Calculated properties

## O vacancy near the interface of SiO2 on Si3N4 (model 2), 0.6 Å into the amorphous SiO2 from interface 1, at a site bonded to 2 Si
DFT-HSE06 results
remark: one site in one model; this method missed its lab check; includes rebonding
mass-weighted structural difference between the equilibrium geometries in charge states +2 and 0: 12.9 amu^½ Å

## Si–C bond cleavage in the SiC or SiCO cluster model Si(OH)F2-CH2SiH3 by H3PO4 in aqueous solution, 3 further explicit waters, etchant at 1 mol/L, associative path
ωB97M-V/C-PCM//B3LYP-D4 results
remark: this method missed its lab check
ΔG of the reactant complex vs. separated reactants (25 °C): 18.1 kJ mol⁻¹
ΔG of TS1 for Si-O bond formation at 25 °C with respect to the separate reactants: 36.1 kJ mol⁻¹
Gibbs free energy of the intermediate (adduct) relative to the separated reactants at 25 °C: 31.7 kJ mol⁻¹
Gibbs free energy of TS2 (Si–C bond cleavage with 2 H transfers) relative to the separated reactants at 25 °C: 163.7 kJ mol⁻¹
product-complex free energy at 25 °C, referenced to the free reactants: -53.6 kJ mol⁻¹

## beta-gallium sesquioxide (No. 12), Ca–Hf defect pair (Ca_Ga–Hf_Ga), in its lowest form at each charge
DFT-HSE06 results
remark: not checked against measurements
minimum principal component of the elastic dipole tensor for q = 0 (positive = expansive): 20.8 eV
P2 (q = 0), elastic dipole tensor eigenvalue with P1 ≤ P2 ≤ P3 (positive for expansion): 23.4 eV
highest principal component of the elastic dipole tensor, P_max (charge state 0, positive for expansion of the host): 26.0 eV

## alpha-quartz silicon(IV) oxide, Al–Sn defect pair (Al_Si–Sn_Si), charge +1, spin 1, about C1 symmetry
DFT-HSE06 results
remark: HSE06, which gave the structure, may spread the hole too far
net unpaired spin on all aluminum atoms combined: -0.02 electrons
net unpaired spin on all oxygen atoms combined: 2.04 electrons
net unpaired spin on all silicon atoms combined: -0.02 electrons
net unpaired spin on all tin atoms combined: -0.01 electrons